Calculated properties

[a mean-field microkinetic model on RPBE//rev-vdW-DF2 (worse than guessing on published processes)] thermal Ir ALD on Ir(111) (Ir(Me-amd)(CO)2 + B2H6), doses: 10 Pa for 2 s then 100 Pa for 10 s, with 5 s purges, Me-amd: N,N'-dimethylacetamidinate (remark: this model missed its lab check; the model has no sink for the precursor's carbon, so any that stays limits growth; saturation is unsure, as dense layers rebuild the surface; no growth of Ir, with solid B6O favoured; that may be false, as this functional puts deposition too far uphill; not yet steady): net number of Ir atoms deposited per unit area per cycle at 100 °C = 0.0054 atoms/nm²